Calculated properties

- Rb3AgCl4 [Pm-3m, no. 221]: PET-OMAD-S (machine-learned potential) modulus of rigidity (Hill average) 9.53 GPa, E_VRH 24.60 GPa, maximum phonon frequency at Γ (simulation cell) 167.5 cm-1, polycrystalline Poisson's ratio ν (Hill average) 0.291, aggregate compressional wave velocity V_P 3.082 km s⁻¹, v_t (polycrystal) 1.674 km s⁻¹